## ordered CdS0.25Se0.75 (R-3m)
rev-vdW-DF2 results
remark: doubtful: it includes the strain energy of another functional's geometry
formation energy: -0.51 eV/atom